Within BEEF-vdW + harmonic transition-state theory on rescaled rev-vdW-DF2 geometries and vibrations, O out-diffusion at the Al/Rh-terminated RhAl(110) surface (O overlayer of areal density 5.3 nm⁻² (4 atoms per cell), most weakly held atom rising from its optimal site 2.15 to 4.3 Å beneath the surface to its optimal site no more than 2.15 Å beneath it, remainder left adsorbed) (remark: not checked against measurements) is found to have a log₁₀ rate constant (s⁻¹) at 200 °C of 11.1, a log₁₀ rate constant (s⁻¹) at 300 °C of 11.5 and a log₁₀ rate constant (s⁻¹) at 400 °C of 11.7. Al (Fm-3m) (under uniaxial compression along [110], all other stress components relaxed) was studied in DFT-PBEsol, where its compressive Cauchy stress at a compressive strain of 0.8% equals 0.78 GPa, its compressive Cauchy stress at a compressive strain of 2% equals 2.10 GPa, its compressive Cauchy stress at a compressive strain of 4% equals 4.69 GPa, its compressive Cauchy stress at a compressive strain of 6% equals 8.16 GPa, its compressive Cauchy stress at a compressive strain of 8% equals 12.6 GPa and its compressive Cauchy stress at a compressive strain of 10% equals 18.2 GPa. Within a collision-limit estimate on CCSD(T)//PBE0-D3(BJ), the gas-phase reaction [ZnCl(NEtMe)]2 → 2 ZnCl(NEtMe) (remark: not checked against measurements) is found to have a log10 of the upper limit to the high-pressure-limit rate constant (s⁻¹) at 200 °C of -1.8, a log10 of the upper limit to the high-pressure-limit rate constant (s⁻¹) at 300 °C of 2.1 and a log10 of the upper limit to the high-pressure-limit rate constant (s⁻¹) at 400 °C of 4.8. Within r²SCAN with a full core hole, an O atom (neighbours Ga at 1.90 Å (which has 5 O), Zn at 2.16 Å (4 O), In at 2.16 Å (5 O), Zn at 2.17 Å (5 O); 2.49 Å from the defect) at an O vacancy (charge +2; the missing O was bonded to 3 In and 1 Ga; nearest metals In at 2.3 Å, In at 2.3 Å, Ga at 2.5 Å, In at 2.6 Å and In at 3.4 Å) in amorphous In-Ga-Zn oxide (In:Ga:Zn = 5:1:3) (1 eV broadening, energy scale calibrated to ZnO's measured peak) (remark: not checked against measurements; a learned potential made the glass) is found to have an O K-edge absorption cross section at the 1st of 3 peaks of 1.28 Mb, a maximum cross-section σ_max of O K-edge absorption peak 2 of 3 of 0.59 Mb and an O K-edge XANES peak cross-section (peak 3 of 3) of 0.56 Mb. the F_O defect in amorphous InGaZnO4 with a low mass density of 4.75 g cm⁻³ (fourfold-coordinated O site, originally 1.88 Å from Ga, 2.10 and 2.22 Å from two In, 2.47 Å from Zn) was studied in DD-PBE0 (remark: a learned potential made the glass; not checked against measurements; one site in one model; may include the glass's own relaxation), where its E_CBM - E(+/-) equals 0.22 eV. An inhibitor layer of methanesulfonic acid (bound by MeSO3H + OH* → CH3SO3* + H2O) on a-SiO2 slab with 4.1 surface OH per nm² (1.45 nm² periodic slab model) was studied in HSE06-D3(BJ)//r²SCAN+rVV10 (remark: r2SCAN+rVV10 missed its lab check on layers' densities and losses; one patch of a glass that a learned potential made; the slab has a lower form), where its areal density at saturation (limit: no sites left, or further molecules bound more than 0.7 eV less strongly than the first) equals 3.4 molecules per nm². the uncharged aqueous species [Si(C3H5O3)(OH)3] (tetrahedral, singlet, ligand bound by 1 alcohol O, protonated at carboxyl O; ligand, in any protonation state: L-lactate) was studied in B3LYP-D4/C-PCM with 12 explicit outer waters, where its mean bond length from Si to the ligand's alcohol O equals 1.640 Å, its average Si–O(hydroxide) bond length equals 1.633 angstrom, its n_HB donated to outer-shell waters equals 3 and its number of hydrogen bonds accepted from outer-sphere water molecules equals 5. Within RPBE//rev-vdW-DF2, the (100) face of NiSi (Pnma) (outer planes as cut: Si/Si/Ni/Ni at depths of 0.0/0.7/1.6/1.7 Å, axes: 5.2 × 3.4 × 5.6 Å) (remark: not checked against measurements) is found to have a work function of 4.92 eV. As measured, NiSi (Pnma) has a work function of 4.84 eV. the aqueous cleavage of the Si-N bond of SiF3-NHSiH3 (a cluster model of silicon nitride) by water (helped by NH4⁺) (associative pathway, 3 additional explicit waters, etchant concentration 1 mol/L) was studied in ωB97M-V/C-PCM//B3LYP-D4 (remark: this method missed its lab check; the change with temperature is unreliable; ωB97M-V's Si-N barriers are far below those from measured etch rates), where its log10 k (Eyring, per bond, k in s⁻¹, 80 °C, 1 M etchant) equals 4.4. Within B2GP-PLYP-D3(BJ)//ωB97X-D3(BJ), the gas-phase dissociative electron attachment e⁻ + SnH3Me → SnH2Me⁻ + H (remark: not checked against measurements) is found to have a thermodynamic threshold energy at 0 K of 1.48 eV. Within ωB97M-V//ωB97X-D3(BJ), the gas-phase dissociative electron attachment e⁻ + Hf(SiMe3)Cl3 → Hf(SiMe3)Cl2⁻ + Cl (remark: not checked against measurements; a ground state's spin is unsure) is found to have a thermodynamic threshold energy at 0 K of 4.39 eV. The reaction MoO2Cl2 → MoO2Cl* + Cl* at a full inhibitor layer of 3-hexyne (bound by hexyne → C6H9* + ½ H2; 3.3 per nm²) on clean (110) facet of Mo (supercell area 1.54 nm², p_gas = 10 Pa) was studied in transition-state theory on rev-vdW-DF2//r²SCAN+rVV10 (remark: not checked against measurements; from a constrained structure, not a true saddle; the adsorbed precursor is ionized, so this holds only at about one per cell; the top may be a constrained point on the way into the layer; with estimated vibrations), where its Arrhenius activation energy at 400 °C, relative to the adsorbed state equals 0.75 eV and its base-10 logarithm of the unimolecular rate constant from the adsorbed state in s⁻¹ at 400 °C equals 6.3. Within hybrid DFT (HSE06), interstitial O (O_i) in MgO (Fm-3m) (charge -1, spin 1/2, about D3d symmetry, nucleus: Mg with 6 O at 1.85 to 2.25 Å, 1.85 Å from the atom with the most spin, mean of 6 alike) (remark: this charge is never the stable one; the isotropic part lacks core polarization) is found to have an A_iso(²⁵Mg) of 3.05 MHz and a magnesium-25 anisotropic HFCC b defined by A∥ = a_iso + 2b of -0.23 MHz. LaIr2Ge2 (P4/nmm) (DFT-r2SCAN optimised crystal structure) was studied in PBEsol + Boltzmann transport with a constant mean free path (remark: the same calculation in r2SCAN missed its lab check; so anisotropic that a polycrystal's value can lie far from the mean), where its apparent carrier concentration from the magnitude of the mean Hall coefficient at 295 K equals 1.95 ×10²² cm⁻³ and its μ_H(295 K) per nm of mean free path equals 2.02 cm²/(V s). Ru(Me-amd) adsorbed on Ru(0001) (Me-amd: N,N'-dimethylacetamidinate) was studied in rev-vdW-DF2, where its q_Bader(ads) equals -0.24 e, its adsorption-induced work function change at a coverage of one adsorbate per 1.02 nm² equals -1.66 eV and its top harmonic vibrational frequency of the adsorbed species equals 3083 cm^-1. nitrogen-deficient layered hexagonal GaN (no buckling allowed) with Ca at a cation fraction of 12.5% compensated by vacancies at 4.17% of the nitrogen positions (fully relaxed, single Ga42Ca6N46 SQS) was studied in HSE06 on r²SCAN+rVV10 geometries (remark: not checked against measurements), where its E_VBM − E_VBM(wurtzite), aligned at the anions equals 0.39 eV and its conduction band edge position relative to the wurtzite conduction band edge, aligned at the anions equals 0.22 eV. Within scalar-relativistic Hartree-Fock, an isolated pair of neutral Zn and Tl atoms (lowest electronic state found, relative to the separate atoms) (remark: not checked against measurements; lacks spin-orbit coupling, which matters here) is found to have an interaction energy at a separation of 1.8 Å of 7.622 eV, an interaction energy at a separation of 2 Å of 3.641 eV, an interaction energy at a separation of 2.2 Å of 1.765 eV, an interaction energy at a separation of 2.4 Å of 0.861 eV and an interaction energy at a separation of 2.6 Å of 0.421 eV. Within PBE0-D3(BJ)/SMD//B3LYP-D4, the reaction Ge(GeH3)2(OH)-GeH3 + HF2⁻ (Ge-Ge cleavage, aqueous, Ge cluster model) (3 additional explicit water molecules, 1 M etchant, direct pathway without adduct formation) (remark: this method missed its lab check; the change with temperature is unreliable; ωB97M-V's barriers for Ge and SiGe are far above those from measured etch rates) is found to have a log10 k (Eyring, per bond, k in s⁻¹, 80 °C, 1 M etchant) of -8.4. an unsupported 4-cation-layer (101) slab cleaved from ferroelectric o-ZrO2 (Pca21) (polarized along c, with OH⁻ and H⁺ bound to the positive and negative surfaces respectively, each at a coverage of 1 per 37 Å²) was studied in LDA on r²SCAN+rVV10 geometries (remark: not checked against measurements), where its specific surface energy (mean of both faces, relative to the crystal and free H2O at 0 K) equals 1.28 J/m2, its E − E_ref (ref.: bulk monoclinic P21/c with isolated H2O at 0 K) equals 779.2 meV per cation, its bulk energy difference ΔE, parent phase minus monoclinic (P21/c) phase equals 40.1 meV per cation and its ΔE_rxn per pair of charges added to the faces (clean-slab reference, H2O consumed, exothermic if negative) equals -2.562 eV. Within HSE06 (relaxed in HSE06), one added water molecule (whole or as two hydroxyls) in amorphous In-Zn oxide (In:Zn = 1:2) (remark: a learned potential made the glass; not checked against measurements, and a related check on crystals missed) is found to have a standard deviation over sites beside voids of the energy as two hydroxyls less that as the whole molecule of 0.41 eV. A P substitutional on Al (PAl) in α-Al2O3 (R-3c) (total magnetic moment 0 μB for q = -2 and 1 μB for q = -3) was studied in DD-r²SCAN (remark: a lower electronic state was found; one charge is never the lowest (negative U); such values missed their lab check), where its optical ionization energy (vertical) for electron detrapping from charge -3 equals 4.19 eV and its photon energy of vertical emission on hole capture at charge -3, if radiative equals 5.96 eV. A Si atom (bonded to 2 H and 2 Cl) of intact adsorbed SiH2Cl2 on 0.25 ML O(fcc)/Ir(111)-(2×2) (adsorbate coverage of 0.98 per nm²) was studied in PBEsol ΔSCF on r²SCAN+rVV10 geometries (remark: not checked against measurements; at best metastable, as a reacted form is lower), where its E_B(Si 2p3/2) + Φ(adsorbate-free surface) − E_B(Si 2p3/2, Si bonded to 2 H and 2 Cl in SiH2Cl2 gas) equals -1.51 eV. the gas-phase ion-pair formation e⁻ + nBuOH → nPr⁺ (rearranged) + CH2OH⁻ + e⁻ (parent molecule: 1-butanol) was studied in ωB97M-V//ωB97X-D3(BJ) (remark: not checked against measurements), where its thermodynamic threshold energy at 0 K equals 10.92 eV. Within LAK on r²SCAN geometries, an H atom (neighbours Zn at 1.82 Å (which has 4 O), Zn at 1.83 Å (3 O), In at 2.23 Å (5 O); nearest O at 2.44 and 2.50 Å; H at 2.23 Å) at an O vacancy holding two H (charge 0; as two H on metals; the missing O was bonded to 1 In and 3 Zn; nearest metals Zn at 1.9 Å, Zn at 1.9 Å, In at 2.1 Å, Zn at 2.2 Å and In at 3.6 Å) in amorphous In-Ga-Zn-O (In:Ga:Zn = 5:1:6) (remark: such values missed their lab check, which had only other elements; a learned potential made the glass) is found to have a ²H QCC (C_Q) of 0.038 MHz and an EFG asymmetry parameter η of 0.78.